DFT (r2SCAN) gives Fe9ZrHf2 (space group R-3m) a heat of formation of -0.16 eV/atom.

DFT (r2SCAN) predicts that AgPd4Se (space group P2_1/m) has an optical absorption per unit volume of a small spherical particle in water between 400 and 700 nm of 18 μm²/μm³ and an optical absorption per unit volume of a small spherical particle in water between 700 and 1350 nm of 4.8 μm²/μm³.

DFT (r2SCAN) predicts that Heusler InCu2Ho has an imaginary part of the interband dielectric function at 0.5 eV of 16, an imaginary part of the interband dielectric function at 0.75 eV of 18, an imaginary part of the interband dielectric function at 1 eV of 27, an imaginary part of the interband dielectric function at 1.25 eV of 23, an imaginary part of the interband dielectric function at 1.5 eV of 19 and an imaginary part of the interband dielectric function at 2 eV of 16.

DFT (r2SCAN) gives Sm2AlGe6 (space group C2/m) a rigidity modulus of 45.7 GPa, a Young's modulus of 116 GPa, a lateral contraction ratio ν of 0.26, a D_calc of 6.80 g/cm3, a bulk modulus (K) of 81.3 GPa and a universal elastic anisotropy index of 0.52.

DFT (r2SCAN) gives the 193Ir Mössbauer parameters of IrPdAgO4 (space group Imma) a δ_IS (Ir, rel. to Ir metal) of -0.23 mm/s.

DFT (r2SCAN) gives Sr2Au4Al3Sn (space group P-4m2) an Au–Al nearest-neighbor distance of 2.55 Å, an Au–Sn nearest-neighbor distance of 2.75 Å and a Sr–Au nearest-neighbor distance of 3.42 Å.

r²SCAN+SOC predicts that Sc3FeRu2 (space group P4/mmm) has a Fe orbital moment for magnetization along the c axis of 0.048 Bohr magnetons, a Ru orbital moment for magnetization along the c axis of 0.005 Bohr magnetons, an iron orbital moment m_orb for S ∥ a of 0.064 Bohr magnetons and a ruthenium orbital moment m_orb for S ∥ a of 0.008 Bohr magnetons.

r²SCAN+rVV10 gives AuCsSe (space group Cmcm) a valence-band separation E_v1 − E_v2 of 1.20 eV.

DFT (r2SCAN) gives PbTl3Sr4 (space group I4/mmm) a heat of formation of -0.56 eV/atom.

DFT (r2SCAN) predicts that NiGaS2 (space group P-4m2) has a compression modulus of 90 GPa.

r²SCAN+U+rVV10 predicts that MnHgBr5 (space group P-1) has a hole effective mass along a direction 17° from [101] of 1.4 m0, a hole effective mass along a direction 17° from [1−1−1] of 1.5 m0 and a hole effective mass along a direction 13° from [110] of 3.3 m0.

DFT (r2SCAN) predicts that Ir3V (space group Pmmn) has a shortest Ir–Ir distance of 2.66 Å and a V–Ir nearest-neighbor distance of 2.66 Å.

hybrid DFT (HSE06) gives H3OBF4 (space group P-1) a theoretical band-gap energy of 10.40 eV.

r²SCAN+rVV10 predicts that C14H15Cl2HgN3 (space group P-1) has a H–C nearest-neighbor distance of 1.08 Å, a N–C nearest-neighbor distance of 1.30 Å, a shortest C–C distance of 1.37 Å, a N–Hg nearest-neighbor distance of 2.17 Å, a Hg–Cl nearest-neighbor distance of 2.37 Å and a H–Cl nearest-neighbor distance of 2.58 Å.

r²SCAN+rVV10 gives HfSe2O8 (space group P-3m1) a principal EFG component V_zz at the Hf site of 6.03 ×10²¹ V/m², a η_Q(Hf) of 0.00, a modulus of the hafnium nuclear quadrupole coupling e²Qq/h of 491 MHz, a highest-frequency Hf NQR line of 105 MHz, a principal EFG component V_zz at the Se site of -10.7 ×10²¹ V/m² and a η_Q(Se) of 0.00.

r²SCAN+rVV10 shifted to the HSE06 gap predicts that RuCaLi2Cl8 (space group P-1) has a refractive index extrapolated to infinite wavelength of 1.94, a high-frequency relative permittivity of 3.78, a n at 589 nm of 2.29, a Δn (long-wavelength limit) of 0.158, a birefringence at 589 nm of 0.713 and an optical absorption edge at 1 μm⁻¹ (direct transitions only) of 2.09 eV.

DFT (r2SCAN) gives ScSrSi4 (space group Pbam) a theoretical band-gap energy of 0.00 eV.

DFT (r2SCAN) predicts that Co6HfGe6 (space group P6/mmm) has a ρλ along the worst axis of 32.2 ×10⁻¹⁶ Ω m².

DFT (r2SCAN) predicts that Co3Sn2S2 (space group R-3m) has a principal EFG component V_zz at the Co site of 2.02 ×10²¹ V/m², a η_Q(Co) of 0.08, a modulus of the cobalt nuclear quadrupole coupling e²Qq/h of 20.5 MHz, a highest-frequency Co NQR line of 4.40 MHz, a principal EFG component V_zz at the S site of -3.52 ×10²¹ V/m² and a η_Q(S) of 0.00.

DFT (r2SCAN) gives Ta2Ti3B6 (space group Cmmm) a principal EFG component V_zz at the Ta site of 9.10 ×10²¹ V/m², a η_Q(Ta) of 0.93, a modulus of the tantalum nuclear quadrupole coupling e²Qq/h of 698 MHz and a highest-frequency Ta NQR line of 136 MHz.

DFT (r2SCAN) predicts that CuBaO2 (space group Cmcm) has a conduction-band density-of-states effective mass of 6.4 m0, a conduction band effective density of states N_c at 300 K of 4.1e+20 cm^-3, an energy of the next same-spin conduction band above the lowest conduction band of 0.33 eV, a hole effective mass m_h* of 12 m0, a DOS effective mass m*_DOS (holes) of 19 m0 and an effective density of states in the valence band at 300 K of 2.1e+21 cm^-3.

DFT (r2SCAN) predicts that ZrInCuS3 (space group Cmcm) has an effective mass of electrons of 0.78 m0.

DFT (r2SCAN) predicts that Zn8Au3Pt (space group Fmmm) has a reflectivity for light of wavelength 450 nm of 73 %, a reflectivity for light of wavelength 550 nm of 77 %, a reflectivity for light of wavelength 633 nm of 79 % and a reflectivity for light of wavelength 650 nm of 79 %.

r²SCAN shifted to the HSE06 gap gives In3NaF6 (space group Fm-3m) an optical absorption edge at 10 μm⁻¹ (direct transitions only) of 4.31 eV, an absorption coefficient at 589 nm from direct transitions of 0.00 per μm and a photovoltaic efficiency limit of a 0.5 μm film from direct optical transitions of 0.0 %.